- amorphous SiO2 with 4.1 OH per nm², etch step (*O)SiF3 + SF4(g) → *OSF3 + SiF4(g) (SF4 breaking the last Si-O back bond; once the site has reacted with 2 HF), at the Si that starts bonded to F at 1.56, F at 1.57, F at 1.57 and O at 1.60 Å, whose 1.60 Å bond breaks, 1.45 nm² cell: r2SCAN+rVV10 (remark: not checked against measurements; one patch of a glass that a learned potential made; one site of one small amorphous model; the surface is metastable, as it has a lower form) ΔE_ads prior to reaction (< 0 when bound) -0.49 eV, ΔE (separated reactants → separated products) 0.31 eV, reaction energy from separated reactants to separated products at the most favorable site found -0.45 eV, energy change on forming the adsorbed products from the separated reactants -0.15 eV
- HfO2 (space group Pca2_1), silicon dopant on an oxygen site, at the 4a Wyckoff position with 3 Hf + 1 O neighbours, average distance 2.21 Å: HSE06 shortest Si–O bond length, q = +6 1.76 angstrom, displacement of Si from the lattice site in charge state +6 1.74 angstrom, shortest Si–O bond length, q = +2 1.72 angstrom, displacement of Si from the lattice site in charge state +2 1.10 angstrom, shortest Si–O bond length, q = 0 1.81 angstrom, displacement of Si from the lattice site in charge state 0 0.86 angstrom
- amorphous TiSi2O6 with one added Al atom, E_F = (E_VBM + E_CBM)/2: HSE06 on r2SCAN geometries (remark: not checked against measurements; a learned potential made the glass; the cell was lower at charge +2, which isn't counted) preferred charge state 3 e
- aqueous cleavage of the Si-Si bond of SiH2(OH)-SiH2PH2 (a cluster model of phosphorus-doped silicon) by F⁻, 3 extra explicit H2O, [etchant] = 1 M, associative pathway: LC-ωPBE-D3(BJ)/SMD//B3LYP-D4 (remark: this method missed its lab check) ΔG‡(25 °C, largest rise from reactants or any earlier minimum) 70.3 kJ mol⁻¹, log10 of the per-bond transition state theory rate in s⁻¹ at 25 °C in 1 M etchant 0.5
- an isolated pair of neutral N and Mo atoms, lowest electronic state found, head-on collision, by centre-of-mass energy: scalar-relativistic CCSD(T) (remark: not checked against measurements) internuclear separation at closest approach for E = 1000 eV 0.4196 angstrom
- the gas-phase reaction Mg(nPr)2 → Mg(nPr) + nPr: a collision-limit estimate on PBE0-D3(BJ) (remark: not checked against measurements) upper-limit estimate of log10(k_∞ / s⁻¹) at T = 200 °C -4.4, upper-limit estimate of log10(k_∞ / s⁻¹) at T = 300 °C -0.1, upper-limit estimate of log10(k_∞ / s⁻¹) at T = 400 °C 2.9
- loss of Br⁻ from WCl4Br on gas-phase electron attachment to leave neutral WCl4: r2SCAN-D4//ωB97X-D3(BJ) (remark: not checked against measurements) thermodynamic threshold (T = 0 K) -1.01 eV
- pair of neutral V and Cr atoms in vacuum, lowest-energy state found, separate α and β spatial orbitals: scalar-relativistic r2SCAN net number of unpaired electrons at 1.2 Å 1, net number of unpaired electrons at 1.3 Å 1, net number of unpaired electrons at 1.4 Å 1
- 2×1-reconstructed clean Si(001), reaction GeH4(g) → GeH3* + H* (dissociative adsorption) at neighbouring atoms of two dimers in one row (bare Si and bare Si), 2.36 nm² surface cell: r2SCAN+rVV10 (remark: not checked against measurements) adsorption energy of the reactant before it reacts (negative values mean binding) -0.45 eV, energy of the product at the best site found, relative to the separated reactants -2.28 eV
- In2PtBa (space group Cmcm), r²SCAN geometry, a < c < b setting: HSE06 + Boltzmann transport with a constant mean free path (remark: not checked against measurements) transverse orbital magnetoresistance Δρ/ρ at Bλ = 100 T nm (averaged over three axes) 1.4 %, transverse orbital magnetoresistance Δρ/ρ at Bλ = 1000 T nm (averaged over three axes) 36 %, longitudinal orbital magnetoresistance Δρ/ρ at Bℓ = 100 T nm, averaged over three axes 0.47 %, longitudinal orbital magnetoresistance Δρ/ρ at Bℓ = 1000 T nm, averaged over three axes 12 %
- B(OH)3 → B(OH)2 + OH (gas phase): CCSD(T)//ωB97X-D3(BJ) (remark: not checked against measurements) 0 K bond dissociation energy 6.30 eV
- amorphous In-Ga-Zn oxide (In:Ga:Zn = 1:1:4), Ga atom (bonded to 4 O; 3.14 Å from the defect) at an O vacancy (charge 0; the missing O was bonded to 2 Ga and 1 Zn; nearest metals Ga at 1.4 Å, Ga at 1.6 Å, Zn at 1.7 Å, Ga at 3.1 Å and Ga at 3.5 Å): r2SCAN (remark: such values missed their lab check; a learned potential made the glass) ⁷¹Ga QCC (C_Q) 7.5 MHz, quadrupole asymmetry parameter η 0.59
- rutile TiO2 supercell (8 formula units) containing 1 oxygen vacancy and 2 La substituting for Ti, lowest-energy site configuration examined, film of (001) orientation biaxially strained to 0%, P1 space group, axes as in ideal rutile with b ≥ a, single domain at 0 K with the cell held fixed: PBEsol (remark: the same calculation in r2SCAN+rVV10 missed its lab check; the rutile cell is partly reconstructed; undoped rutile TiO2 comes out much too soft) minimum eigenvalue of the total (electronic + ionic) dielectric tensor 13.6, intermediate principal static dielectric constant 33.6, largest principal zero-frequency dielectric constant 34.4
- gaseous SiF2Cl2, name: dichlorodifluorosilane: ωB97X-D3(BJ) zero-point energy 0.272 eV, ω_min (harmonic) 172 cm⁻¹, highest harmonic frequency 992 cm⁻¹
- bare Ru(0001), HfCl4 adsorbed on a full inhibitor layer of butylphosphonic acid (bound by BuPO3H2 → PC4H10O3* + ½ H2; 5.7 per nm²), 1.57 nm² cell: r2SCAN+rVV10 (remark: the reference layer relaxed to a lower form) minimum Hf(molecule)–H(inhibitor) distance 2.96 angstrom, precursor Hf height above the top non-hydrogen atom of the undisturbed layer 2.0 angstrom, q_Bader of the adsorbed molecule -0.04 e
- a single Mo adatom on Ta(110) with Sb in a quarter of its top layer: r2SCAN+rVV10 (remark: the adatom is metastable, as it's lower once it enters or rearranges the surface; the adatom is partly embedded, or the surface buckles under it; the added element's arrangement is assumed) nearest-neighbor Ta distance at the lowest-energy site 2.43 angstrom, height above the topmost atom of the clean surface at the most stable adsorption site 1.10 angstrom, Bader charge at the lowest-energy site -0.39 e, size of the adatom's Hirshfeld spin moment at its lowest-energy binding site 0.00 μ_B
- NH2/NH-terminated amorphous Si3N4 (4.3 NH2/nm², 4.3 NH/nm²), reaction N-H* + APTES → N-Si(OEt)2(C3H8N)* + EtOH (APTES = (3-aminopropyl)triethoxysilane), lateral cell area 1.16 nm², under 10 Pa of gas: transition-state theory on ωB97M-V//r2SCAN+rVV10 (remark: r2SCAN+rVV10 missed its lab check on sticking probabilities; a higher saddle may lie on the way; crowded by its periodic images; its edge-sharing tetrahedra may be unusually reactive; one patch of a glass that a learned potential made; the slab has a lower form; with estimated vibrations) log₁₀ of the net reaction rate per surface site (s⁻¹) at 150 °C, side reactions ignored -5.9, log₁₀ of the net reaction rate per surface site (s⁻¹) at 250 °C, side reactions ignored -5.6, log₁₀ of the net reaction rate per surface site (s⁻¹) at 350 °C, side reactions ignored -5.4, log₁₀ of the net reaction rate per surface site (s⁻¹) at 450 °C, side reactions ignored -5.3
- 6-cation-layer unsupported (112) slab of anatase TiO2 (space group I41/amd), 1 O replaced by 2 Cl apiece on each surface per 29 Å² cell: one-shot HSE06 on r2SCAN+rVV10 orbitals and geometries (remark: this method missed its lab check; the k-mesh can miss a band edge) ionisation energy from the bulk band edge (mean of both faces) 9.51 eV
- an isolated pair of neutral Nb and Te atoms, lowest electronic state found, relative to the separate atoms: scalar-relativistic Hartree-Fock (remark: not checked against measurements) E_int at R = 2.4 Å -1.064 eV
- gaseous Zr(SH)4⁻, doublet, anion of: tetrakis(sulfanyl)zirconium: ωB97X-D3(BJ) charge on the Zr atom from Hirshfeld population analysis (HPA) 0.29 e, least positive Hirshfeld charge on one sulfanyl ligand -0.33 e, most positive Hirshfeld charge on one sulfanyl ligand -0.32 e, Hirshfeld N_α − N_β for the Zr atom 0.77, Hirshfeld spin population on each sulfanyl ligand 0.06
- the reactant complex of the gas-phase protolysis AlF3 + CH3OH → Al(CH3O)F2 + HF, singlet: r2SCAN-D4//ωB97X-D3(BJ) (remark: not checked against measurements) ΔH_298 with respect to the isolated reactants -143.6 kJ mol⁻¹
- gas-phase dissociative electron attachment e⁻ + GeMeBr3 → GeMeBr2⁻ + Br: CCSD(T)//ωB97X-D3(BJ) (remark: not checked against measurements) thermodynamic threshold (T = 0 K) 0.34 eV
- I2(a) → 2 I(a), RhAl(110), Al/Rh termination: harmonic transition-state theory on optB88-vdW//rev-vdW-DF2 (remark: the same calculation in rev-vdW-DF2 missed its lab check on barriers; no saddle, as the path falls straight to the products; a reactant or product has no intact minimum) log₁₀(k_−1/s⁻¹), reverse step, per site with θ = 1 for each reacting adsorbate, T = 300 °C 3.6
- B2 RuTi, crystal structure from r2SCAN: r2SCAN + spin-orbit coupling average carrier speed at the Fermi level 7.45 ×10⁵ m/s
- Br/Au(100) with 5.9 Br atoms nm⁻² adsorbed on the originally clean surface, removal of one surface atom as AuBr(g), 1.34 nm² surface cell: RPBE//r2SCAN+rVV10 (remark: not checked against measurements; an upper bound) ΔE_rem (minimum over sites found, any ligands supplied by the surface) 1.46 eV
- the gas-phase reaction W(CO)5(PMe3) → W(CO)4(PMe3) + CO: ωB97M(2)//PBE0-D3(BJ) (remark: this method missed its lab check) ΔH_diss(298 K) of the bond 199.0 kJ mol⁻¹
- gaseous HfClBr2, name: dibromochlorohafnium: ωB97M-V//ωB97X-D3(BJ) (remark: not checked against measurements) VIE 7.90 eV, adiabatic IP 7.67 eV, vertical electron affinity 1.33 eV, adiabatic electron affinity (EA_a) 1.37 eV, E(neutral) − E(anion) at the anion's equilibrium geometry 1.47 eV
- zinc-blende GaP (space group F-43m), O on P's site: r2SCAN Bader charge of the O atom in charge state +1 -1.27 e, Bader charge of the O atom in charge state 0 -1.28 e, Bader charge of the O atom in charge state -1 -1.29 e
- gas-phase reaction Ti(CH2Ph)(NMe2)3 → Ti(NMe2)3 + CH2Ph: a collision-limit estimate on ωB97M(2)//PBE0-D3(BJ) (remark: not checked against measurements) upper-limit estimate of log10(k_∞ / s⁻¹) at T = 200 °C -8.0, upper-limit estimate of log10(k_∞ / s⁻¹) at T = 300 °C -3.1, upper-limit estimate of log10(k_∞ / s⁻¹) at T = 400 °C 0.3
- rutile GeO2 (space group P42/mnm), vacancy of Ge next to a vacancy of O, charge -1, spin 1/2, about Cs symmetry, nucleus: Ge with 6 O at 1.78 to 1.95 Å, 3.34 Å from the atom with the most spin, mean of 2 alike: PBEsol on HSE06 geometries ⁷³Ge NQCC (eQV_zz/h) 39.1 MHz, spin density integrated over the atom's Voronoi cell -0.001 electrons
- the gas-phase dissociative ionization e⁻ + Sb(vinyl)3 → Sb(vinyl)2 + C2H3⁺ + 2 e⁻: PBE0-D3(BJ)//ωB97X-D3(BJ) (remark: not checked against measurements) thermodynamic threshold (T = 0 K) 11.30 eV
- aqueous species Mn(NH3)(OH)(H2O)4²⁺, octahedron, 2S+1 = 5: ωB97M-V/SMD//B3LYP-D4 with no outer waters E_HOMO -10.768 eV, LUMO energy (may be a diffuse state) -1.253 eV, solvation energy from a continuum solvent model -961.0 kJ mol⁻¹, μ (center-of-mass origin) 11.18 D